Computed values

MnPtPd₂ (P4/mmm, tetragonal); PBEsol+DMFT; max. long-lived d moment (PM state) 3.961 Bohr magnetons; largest instantaneous d-shell magnetic moment 4.063 Bohr magnetons
RbKH₂I₄ (I422, tetragonal), +3% uniaxial strain along [100], other dimensions held; HSE06; computed direct gap E_g,dir 4.626 eV; ΔE vs. the undeformed cell 1.877 meV per atom; uniaxial tensile stress (negative in compression) 0.450 GPa
Tl₂ZnF₄ (I4/mmm, tetragonal); PBEsol; wavenumber of the lowest-lying optical phonon at the Brillouin zone centre (negative if imaginary) 32.95 1/cm
NbRh₃B (Pm3̄m, cubic); HSE06; computed band gap E_g 0.00 eV
PdSi (P63/mmc), at 3 GPa; LDA; computed band gap E_g 0.00 eV [experimental value: PdSi (B31, Pnma) at ambient pressure: band gap 0 eV (a metal, no gap)]
MgTi₃Cu₄ (R3̄m, rhombohedral); PBEsol; transverse elastic wave velocity in the polycrystal 2.655 km s⁻¹; Debye temperature Θ_D from the average sound velocity 367.1 K
D019 trititanium aluminide, +3.6% shear strain between [1-100] and [0001]; PBEsol; computed band gap E_g 0.00 eV [experimental value: unstrained Ti3Al (P63/mmc): band gap 0 eV (metallic, no gap)]
OsO3 (P6/mmm); TM; volume per atom 10.6 Å3/atom
Ta₂TiMo₅ (I4/mmm, tetragonal); PBEsol; wavenumber of the lowest-lying optical phonon at the Brillouin zone centre (negative if imaginary) 129.3 1/cm
FePt4Pd4 (I4/mmm); PET-OMat-S (machine-learned potential); bulk modulus B 160 GPa
Co₂NiAl₅ (I4mm, tetragonal), -1.2% uniaxial strain along [100]; r²SCAN; volume per atom 12.3 Å3/atom
Ni3Al (I4/mmm); optB86b-vdW (remark: doubtful: the average over energy may be far from the value at the Fermi level itself, and can even change the other way); near-Fermi-level density of states (DOS, window half-width ≈ 0.2 eV) 1.275 states/eV per atom
V₃Ru₂ (C2/m, monoclinic); MACE-MPA-0 (machine-learned potential); Debye temperature Θ_D from the average sound velocity 461.8 K
TiCoGe (P6̄2m, hexagonal), +1.6% uniaxial strain along [0001], other dimensions held; PBEsol; average nearest-neighbor distance ⟨d_NN⟩ 2.448 Å; shortest bond length from Co to its first coordination sphere 2.362 Å; first-shell Co bond distance (max.) 2.975 Å
cadmium tin phosphide chalcopyrite, -3% biaxial strain in the (001) plane; SevenNet-l3i5 (machine-learned potential); ΔE vs. the undeformed cell 11.02 meV per atom; direction-averaged in-plane stress σ_ip (positive for tension) -2.245 GPa
Ni₂CoCuIn₂ (P3m1, trigonal); PBEsol+DMFT; max. long-lived d moment (PM state) 0.521 Bohr magnetons; largest instantaneous d-shell magnetic moment 1.450 Bohr magnetons; mass enhancement m*/m 1.658
AgCu₂Al (P4/mmm, tetragonal); LDA; near-Fermi-level density of states (DOS, window half-width ≈ 0.2 eV) 0.283 states/eV per atom; mean carrier speed at the Fermi energy 10.77 10⁵ m/s
TaV3Pd4 (Pmm2); r²SCAN; near-Fermi-level density of states (DOS, window half-width ≈ 0.4 eV) 0.840 states/eV per atom; energy relative to the ordered I4mm structure -9.556 meV per atom
FeRh2In (Fm-3m); LDA; total magnetic moment per atom 1.05 μ_B/atom
Cd₂Sn₂HgTe₅ (P1̄, triclinic), P-1 order with 56% unlike pairs; HSE06; computed band gap E_g 0.00 eV
Ta7Mo (R-3m); PBEsol; near-Fermi-level density of states (DOS, window half-width ≈ 0.2 eV) 1.111 states/eV per atom
Ta₂Cr₃Ru (R3̄m, rhombohedral); LDA; near-Fermi-level density of states (DOS, window half-width ≈ 0.2 eV) 1.466 states/eV per atom
Pt5Cu (P-6m2); r²SCAN; enthalpy of formation -0.02 eV per atom
TaRuCoAl (Pmmm); SOGGA; near-Fermi-level density of states (DOS, window half-width ≈ 0.2 eV) 0.606 states/eV per atom; mean carrier speed at the Fermi energy 3.313 10⁵ m/s; electron spin polarization in an energy window around E_F 38.11 %; largest local magnetic moment (spin contribution) 0.609 Bohr magnetons